Formula; Case; Method; Remark; Result
amorphous form of InGaZnO4; "O atom (bonded to 2 In and 2 Ga; 2.76 Å from the defect) at an O vacancy (charge 0; the missing O was bonded to 1 In, 1 Ga and 1 Zn; nearest metals Ga at 1.8 Å, In at 2.1 Å, Zn at 2.4 Å, Ga at 2.8 Å and Ga at 3.2 Å)"; LAK on r2SCAN geometries; "such values missed their lab check; a learned potential made the glass; it may ionize in a larger cell"; ¹⁷O quadrupolar coupling constant C_Q 2.60 MHz
amorphous In-Ga-O with In:Ga = 1:5; "O atom (bonded to 3 Ga; to 1 In and 2 Ga without the defect; 2.67 Å from the defect) at an O vacancy holding one H (charge -1; as H on metal; the missing O was bonded to 3 Ga; nearest metals Ga at 1.8 Å, Ga at 1.9 Å, Ga at 2.2 Å, Ga at 3.3 Å and Ga at 3.9 Å)"; HSE06 on r2SCAN geometries; "such values missed their lab check; a learned potential made the glass; metals trap two of the electrons, and in HSE06 such forms are almost never as stable as charge +1"; ¹⁷O quadrupolar coupling constant C_Q 5.60 MHz
amorphous In-Ga-O with In:Ga = 3:1; "O atom (bonded to 2 In and 1 Ga; 3.75 Å from the defect) at interstitial H (charge -1; as a hydroxyl; nearest metals In at 2.7 Å, In at 2.7 Å, In at 2.7 Å, Ga at 2.8 Å and In at 3.2 Å)"; r²SCAN; "such values missed their lab check; a learned potential made the glass; metals trap two of the electrons, and in HSE06 such forms are almost never as stable as charge +1; includes a lasting rearrangement of the glass"; "¹⁷O quadrupolar coupling constant C_Q 3.19 MHz; EFG asymmetry parameter η 0.28"
amorphous In-Ga-O with In:Ga = 1:2; "O atom (bonded to 2 In and 1 Ga; 2.78 Å from the defect) at an O vacancy holding two H (charge 0; as two H on metals; the missing O was bonded to 4 Ga; nearest metals Ga at 1.6 Å, Ga at 2.1 Å, Ga at 2.3 Å, Ga at 2.3 Å and Ga at 3.2 Å)"; r²SCAN; "such values missed their lab check; a learned potential made the glass"; "¹⁷O quadrupolar coupling constant C_Q 5.88 MHz; EFG asymmetry parameter η 0.18"